DFT results

Sr-Mg-Zn compound SrMgZn$_2$ in R-3m; r²SCAN; density 3.971 g cm⁻³; mean distance to the closest neighbouring atom 2.831 Å; a-axis lattice constant 4.598 Å; c lattice constant 16.63 Å; Zn-site bond length averaged over the 7 nearest neighbours 2.824 Å
Mg-Cu-Pb compound Mg$_3$Cu$_2$Pb in P4/mmm; r²SCAN; density 6.030 g cm⁻³; mean distance to the closest neighbouring atom 2.803 Å; a-axis lattice constant 3.208 Å; c lattice constant 10.90 Å; Pb-site bond length averaged over the 12 nearest neighbours 3.278 Å
TlInZnSiTe$_4$ in I222; r²SCAN; density 6.192 g cm⁻³; mean distance to the closest neighbouring atom 2.770 Å; a-axis lattice constant 6.778 Å; lattice parameter b 8.512 Å; c lattice constant 8.580 Å; average bond length from Tl to its 10 closest atoms 3.572 Å
Sc$_6$Al$_2$NO in Fm-3m; r²SCAN; density 3.478 g cm⁻³; mean distance to the closest neighbouring atom 2.364 Å; a-axis lattice constant 8.774 Å; N-site bond length averaged over the 6 nearest neighbours 2.175 Å
SnGeSe3 in R-3; rVV10; density 5.300 g cm⁻³; mean distance to the closest neighbouring atom 2.699 Å; a-axis lattice constant 6.866 Å; c lattice constant 19.72 Å; Se-site bond length averaged over the 3 nearest neighbours 2.773 Å
Mo$_3$NbN$_4$ (molybdenum niobium nitride) in I4/mmm; r²SCAN; density 8.837 g cm⁻³; mean distance to the closest neighbouring atom 2.162 Å; a-axis lattice constant 4.350 Å; c lattice constant 8.674 Å; Mo-site bond length averaged over the 6 nearest neighbours 2.171 Å
Lu$_2$ScF$_9$ (lutetium scandium fluoride) in R-3; r²SCAN; density 5.938 g cm⁻³; mean distance to the closest neighbouring atom 2.141 Å; a-axis lattice constant 6.605 Å; c lattice constant 12.57 Å; average bond length from Lu to its 8 closest atoms 2.235 Å; average bond length from Sc to its 8 closest atoms 2.166 Å
InGaPSb in R3m; r²SCAN; density 5.098 g cm⁻³; mean distance to the closest neighbouring atom 2.565 Å; a-axis lattice constant 4.240 Å; c lattice constant 21.17 Å; P-site bond length averaged over the 4 nearest neighbours 2.538 Å
Ag2HgPbTe4 in I-42m; r²SCAN; density 6.757 g cm⁻³; mean distance to the closest neighbouring atom 2.799 Å; a-axis lattice constant 6.554 Å; c lattice constant 12.98 Å; Pb-site bond length averaged over the 4 nearest neighbours 2.924 Å
K$_2$LaAgI$_6$ (potassium lanthanum silver iodide) in P-3m1; r²SCAN; density 3.979 g cm⁻³; mean distance to the closest neighbouring atom 3.216 Å; a-axis lattice constant 8.468 Å; c lattice constant 7.302 Å; K-site bond length averaged over the 12 nearest neighbours 4.322 Å
Sc2TeS2 in Cc; r²SCAN; density 3.940 g cm⁻³; mean distance to the closest neighbouring atom 2.576 Å; a-axis lattice constant 6.610 Å; lattice parameter b 11.55 Å; c lattice constant 6.567 Å; β angle of the conventional unit cell 108.8 degrees
Ni4GaAs3 in P-6m2; r²SCAN; density 7.873 g cm⁻³; mean distance to the closest neighbouring atom 2.402 Å; a-axis lattice constant 3.597 Å; c lattice constant 9.963 Å; Ga-site bond length averaged over the 6 nearest neighbours 2.433 Å